Compound & Symmetry & Method & Remark & Result \\
\hline
K$_6$O$_2$Se & P$\bar{3}$1m & PBEsol & - & formation energy -1.0 eV/atom \\
Ga3NPAs & Imm2 & r2SCAN & - & density 5.157 g/cm³; mean distance to the nearest neighbour 2.214 Å; lattice constant a 3.702 Å; lattice constant b 3.704 Å; lattice constant c 15.46 Å; mean distance from the Ga site to its first shell of neighbours 2.219 Å \\
Cs$_2$CaS$_2$O$_8$ & R$\bar{3}$m & MACE-MPA-0 (machine-learned potential) & without LO-TO splitting & highest zone-center phonon 1127 cm-1 \\
MnPtO$_4$ & I4$_1$md & vdW-DF-C09 & not the ground state & density of states within about 0.4 eV of the Fermi level 0.400 states/eV per atom; spin polarisation near the Fermi level 28.33 %; largest spin moment on one atom 2.442 μB \\